First-principles data

Compound  Symmetry  Functional  Bulk modulus [GPa]
C₂HfMo₂Nb  P3m1, No. 156  PET-OMat-S (machine-learned potential)  213
AlLuP₂  P3m1, No. 156  DFT-PBEsol  68
Hg₂Mg₂STe₃  Pmm2, No. 25  PET-OMat-S (machine-learned potential)  36
CeZr₃  Pm3̄m, No. 221  MACE-MPA-0 (machine-learned potential)  71